Calculated properties

DD-r2SCAN run on β-silicon nitride [P6₃/m], Pd_Si defect, spin-polarized, total moment 1 μB at charge state +1 and 2 μB at charge state 0 (remark: the spin is unsure; such values missed their lab check) finished: vertical emission energy if radiative (electron capture at charge +1) = 5.62 eV, vertical photoionization energy (electron release from charge 0) = 6.77 eV, vertical emission energy if radiative (hole capture at charge 0) = 0.18 eV, vertical photoionization energy (hole release from charge +1) = 1.33 eV
LC-ωPBE + transition-state theory with a kT/h prefactor run on As3≡Ga• dangling bond near the HfO₂/GaAs(110) interface, 1.0 Å into the GaAs from interface 2, the lower (110) face of GaAs against HfO2, total charge 0, reaction: Ga• + H2 → Ga-H + H (remark: one path at one site in one model; the released atom ends up bonded, not free; not checked against measurements) finished: log10 of the zero-point-corrected forward rate per second (at 125 °C) = 3.7, log10 of the zero-point-corrected forward rate per second (at 400 °C) = 7.7, log10 of the zero-point-corrected reverse rate per second (at 125 °C) = -1.1, log10 of the zero-point-corrected reverse rate per second (at 400 °C) = 4.9
r2SCAN+rVV10 with HSE06 band edges run on cristobalite-like germanium diselenide [I4̄2d], Oᵢ defect (remark: a lower state may be missing; the guest may have taken a host atom's site) finished: transition level above valence band (+2/0) = 0.35 eV, transition level below conduction band (+2/0) = 2.03 eV, transition level above valence band (0/-2) = 1.92 eV, transition level below conduction band (0/-2) = 0.45 eV
hybrid DFT (HSE06) run on o-Hf₀.₅Zr₀.₅O₂(100)/a-SiO₂ heterostructure, Hf atom (bonded to 6 O at 2.04 to 2.22 Å; 2.2 Å from the defect's centre; 1.5 Å into the orthorhombic Hf0.5Zr0.5O2 from the interface) at an O vacancy (charge +2; 0.4 Å into the orthorhombic Hf0.5Zr0.5O2 from the interface) in a stack (remark: one small model of the interface; the alloy is an ordered stand-in; atoms move off their sites) finished: intrinsic-atomic-orbital (IAO) charge of Hf (ground state) = 1.60 e
r2SCAN-D4//ωB97X-D3(BJ) run on reaction ReO(NH₂)(g) + e⁻ → ReO(g) + NH₂⁻(g) (remark: not checked against measurements; a ground state's spin is unsure; lacks the spin-orbit correction) finished: thermochemical threshold energy at 0 K = 3.78 eV
DFT (PBEsol) run on (100) 180° domain wall in orthorhombic Pca21 ZrO₂, tetragonal displacement pattern conserved, polar layers translated by 1/2 unit cell, (εa, εb) = (0%, +1.5%) perpendicular to P (remark: not checked against measurements; the wall didn't survive in r2SCAN+rVV10) finished: wall energy = 326.1 mJ/m², barrier for the whole wall to move one step (with oxygen staying in its cation tetrahedron) = 8.7 mJ/m²
ωB97M-V//ωB97X-D3(BJ) run on gaseous Zr(CF3)(OMe)2, name: dimethoxo(trifluoromethyl)zirconium (remark: not checked against measurements) finished: adiabatic electron affinity (the anion is rearranged) = 2.97 eV
r2SCAN ΔSCF run on amorphous phase of In-Ga-Zn-O with 1:3:6 cation stoichiometry, O atom (neighbours Ga at 1.87 Å (which has 4 O), Zn at 1.90 Å (4 O), Zn at 1.95 Å (4 O), Zn at 2.21 Å (4 O)), no defects, quench #3 (remark: not checked against measurements; a learned potential made the glass) finished: core-level O 1s binding-energy shift (relative to its element's mean in the defect-free film) = 0.18 eV
HSE06 on r2SCAN geometries run on amorphous phase of In-Ga-Zn-O with 2:2:1 cation stoichiometry, In atom (bonded to 6 O at 2.08 to 2.26 Å), no defects, quench #5 (remark: such values missed their lab check, which had only other elements; a learned potential made the glass) finished: quadrupole coupling C_Q of ¹¹⁵In = 171 MHz
r2SCAN-D4/SMD//B3LYP-D4 with 12 explicit outer waters run on reaction of [Zn(NH₃)₄]²⁺ with NH₃ in water to give [Zn(NH₃)₅]²⁺ (remark: the same calculation in ωB97M-V/SMD missed its lab check; the method's mean absolute error on like measurements is 1.9 log units) finished: log10 of the binding constant at 25 °C = 1.9
RPBE ΔSCF on r2SCAN+rVV10 geometries run on bare NiAl(110), F atom (bonded to Ti, and to Al of the surface; one of 3 alike) of intact adsorbed TiF4, coverage 1.08 per nm² (remark: not checked against measurements) finished: core-level F 1s binding-energy shift (relative to F bonded to Ti in gaseous TiF4, after adding the adsorbate-free surface's work function) = -2.95 eV
HSE06 on r2SCAN geometries run on low-density a-InGaZnO₄ (ρ = 5.24 g/cm³), Zn atom (bonded to 4 O; 3.18 Å from the defect) at interstitial H (charge -1; as a hydroxyl; nearest metals Zn at 2.5 Å, In at 2.7 Å, Zn at 2.7 Å, Ga at 3.0 Å and Zn at 3.2 Å) (remark: such values missed their lab check; a learned potential made the glass; metals trap two of the electrons, and in HSE06 such forms are almost never as stable as charge +1; includes a lasting rearrangement of the glass) finished: quadrupole coupling C_Q of ⁶⁷Zn = 18.5 MHz